Calculated properties

With SCAN, we obtain for Sr4YSe5 (space group I4/m) a density of states within about 0.4 eV of the Fermi level of 0.264 states/eV per atom. Calculations on Ba3OsRu2Rh3P6 (space group F222) with PBEsol yield a density of states within about 0.4 eV of the Fermi level of 0.399 states/eV per atom, a shear modulus (Hill average) of 56.65 GPa, a Young's modulus (Hill average) of 143.4 GPa, a highest zone-centre vibration of the computed cell of 407.4 cm⁻¹, an energy of mixing from BaRuRhP2 and BaOsRhP2 in the I-4m2 structure of -1.468 meV/atom and a Poisson's ratio (Hill average) of 0.266.